{"formula": "Nb2VO5", "sg": "P21/c", "xc": "r²SCAN+U", "heat of formation [eV atom⁻¹]": -2.67}
{"formula": "LiMn2GaGe2", "sg": "P4mm", "xc": "r²SCAN", "heat of formation [eV atom⁻¹]": -0.17}
{"formula": "LaHfSbO5", "sg": "C2221", "case": "NSP calculation", "xc": "r²SCAN+rVV10", "heat of formation [eV atom⁻¹]": -3.03}
{"formula": "Zn2MoSiN4", "sg": "Cm", "xc": "r²SCAN", "heat of formation [eV atom⁻¹]": -0.62}
{"formula": "LiZnGe3", "sg": "Pmc21", "xc": "r²SCAN", "heat of formation [eV atom⁻¹]": -0.05}
{"formula": "VWSn2", "sg": "Pmma", "xc": "r²SCAN", "heat of formation [eV atom⁻¹]": 0.00}
{"formula": "Na2BaMgI6", "sg": "P21", "xc": "r²SCAN", "heat of formation [eV atom⁻¹]": -1.56}
{"formula": "Zn5O4", "sg": "I-4", "xc": "r²SCAN+rVV10", "heat of formation [eV atom⁻¹]": -1.42}
{"formula": "BaPdAl2O5", "sg": "Pmmn", "xc": "r²SCAN", "heat of formation [eV atom⁻¹]": -2.58}
{"formula": "Lu3Cu8O16", "sg": "P-4", "xc": "r²SCAN+U", "heat of formation [eV atom⁻¹]": -1.51}
{"formula": "Li8Ba4Fe4Al4As11P", "sg": "Cmm2", "xc": "r²SCAN", "heat of formation [eV atom⁻¹]": -0.85}
{"formula": "AlBSF4", "sg": "C2", "case": "NSP calculation", "xc": "r²SCAN+rVV10", "heat of formation [eV atom⁻¹]": -2.82}
{"formula": "La2HfO5", "sg": "Cmc21", "xc": "r²SCAN", "heat of formation [eV atom⁻¹]": -3.70}
{"formula": "Au4S", "sg": "P-1", "xc": "r²SCAN+rVV10", "heat of formation [eV atom⁻¹]": 0.00}
{"formula": "Ga2AlSbTe6", "sg": "Cm", "xc": "r²SCAN+rVV10", "heat of formation [eV atom⁻¹]": -0.30}
{"formula": "NbGa3B2", "sg": "P2/c", "xc": "r²SCAN", "heat of formation [eV atom⁻¹]": -0.31}
{"formula": "NiAl2ZrN4", "sg": "Pmn21", "xc": "r²SCAN", "heat of formation [eV atom⁻¹]": -1.13}
{"formula": "GeMoSe5", "sg": "Pc", "xc": "r²SCAN+rVV10", "heat of formation [eV atom⁻¹]": -0.39}
{"formula": "K5SiN3", "sg": "P-62m", "xc": "r²SCAN", "heat of formation [eV atom⁻¹]": -0.13}
{"formula": "Hf3P2S3", "sg": "P2/m", "xc": "r²SCAN+rVV10", "heat of formation [eV atom⁻¹]": -1.49}
{"formula": "hafnium mononitride", "sg": "P63/mmc", "xc": "r²SCAN", "heat of formation [eV atom⁻¹]": -1.88, "measured": "HfN (B1, Fm-3m): formation enthalpy = -88.2 kcal/mol (298 K)"}
{"formula": "Ta3C", "sg": "C2/m", "case": "no spin", "xc": "r²SCAN", "heat of formation [eV atom⁻¹]": -0.48}
{"formula": "ZnRu2O5", "sg": "P63/mmc", "xc": "r²SCAN", "heat of formation [eV atom⁻¹]": -1.02}
{"formula": "Sn2TaO6", "sg": "P-31c", "xc": "r²SCAN+rVV10", "heat of formation [eV atom⁻¹]": -2.15}